First-principles data

- dimanganese boride (Mn2B) (No. 140), (101)-oriented surface, 8.0-Å-thick slab: DFT (PBE) (remark: doubtful) DOS within ~0.2 eV of EF 1.280 states/eV per atom
- PbBrI (No. 156): DFT-LDA cell volume per atom 36 A^3/atom
- BiGaO3 (No. 161): DFT (PBE) E_form -1.4 eV atom⁻¹
- MgCdSSe (P3m1), Sb substituting for Mg, 1 in 9: r2SCAN meta-GGA (remark: doubtful: the moment doesn't fit the electron count, so bands are partly filled on this k-mesh) total magnetic moment per cell 0.750 Bohr magnetons, largest on-site spin moment 0.196 Bohr magnetons
- ordered Sc0.75In0.25N(110) (No. 123), 11.4-Å-thick slab: r²SCAN+D3(BJ)-ATM γ_surf 1.4 J/m²
- cobalt (Co), (0001)-cut slab, thickness ~12 Å, Ir replacing the outermost Co atoms: PW91 work function φ 5.4 eV
- WO2 (P63/mmc), sheet, 2 layers: DFT (PBE) electron affinity χ 5.1 eV
- L10 NiFe (P4/mmm), (110) surface, 5.2 Å film: PET-OMat-S (machine-learned potential) γ_surf 2.5 J/m²